When cyclo[C(CH$_{2}$)CHCHCHCH]_ads → cyclo[C(CH)CHCHCHCH]_ads + H_ads at the ruthenium (0001) surface is calculated with harmonic transition-state theory on optB88-vdW//rev-vdW-DF2 (remark: the same calculation in rev-vdW-DF2 missed its lab check on barriers), the 200 °C forward rate constant, log10(k/s⁻¹) is 5.5, the 300 °C forward rate constant, log10(k/s⁻¹) is 6.8, the 400 °C forward rate constant, log10(k/s⁻¹) is 7.7, the base-10 logarithm of the per-site reverse rate constant in s⁻¹ at 300 °C and unit coverages is 8.2 and the log10 of the probability of reaction per surface impingement from the gas at 300 °C is 0.0.

When the reaction PhEt* + O* → cyclo[C(CHCH3)CHCHCHCHCH]* + OH* on Mo(111) (PhEt: ethylbenzene) is calculated with harmonic transition-state theory on optB88-vdW//rev-vdW-DF2 (remark: the same calculation in rev-vdW-DF2 missed its lab check on barriers), the log10(k$_{f}$/s⁻¹) at 200 °C, per site at unit coverages is 6.3, the log10(k$_{f}$/s⁻¹) at 300 °C, per site at unit coverages is 7.5, the log10(k$_{f}$/s⁻¹) at 400 °C, per site at unit coverages is 8.3 and the base-10 logarithm of the per-site reverse rate constant in s⁻¹ at 300 °C and unit coverages is 8.4.